| Crystal | Symmetry | Case | Method | Remark | Result |
|---|---|---|---|---|---|
| VN | Fm-3m | in shear on (001) along [110], other stresses relaxed | RPBE | in r2SCAN the structure is unstable, or nearly so, even before it's strained | shear force per unit deformed area at 21% shear strain 19.2 GPa; shear force per unit deformed area at 24.5% shear strain 22.1 GPa; shear force per unit deformed area at 28% shear strain 25.0 GPa; shear force per unit deformed area at 31.5% shear strain 27.5 GPa; shear force per unit deformed area at 35% shear strain 29.2 GPa; shear force per unit deformed area at 36.4% shear strain 29.5 GPa |
| InN | P63mc | wurtzite structure, in shear on (0001) along [1-100], other stresses relaxed | r2SCAN meta-GGA | - | shear force per unit deformed area at 1.4% shear strain 0.71 GPa; shear force per unit deformed area at 3.5% shear strain 1.76 GPa; shear force per unit deformed area at 7% shear strain 3.47 GPa; shear force per unit deformed area at 10.5% shear strain 5.05 GPa; shear force per unit deformed area at 14% shear strain 6.46 GPa; shear force per unit deformed area at 17.5% shear strain 7.69 GPa |
| GeTe | R3m | polar rhombohedral structure, in shear on (0001) along [-12-10], other stresses relaxed | DFT (PBEsol) | past the peak, where the crystal may have given way | shear force per unit deformed area at 2.2% shear strain 0.35 GPa |
| tetragonal IrO$_2$ | P4$_2$/mnm | rutile-type structure, in shear on (010) along [001], other stresses relaxed | r2SCAN meta-GGA | run without spin, though a magnetic state lies lower at the highest stress | shear force per unit deformed area at 42% shear strain 39.6 GPa |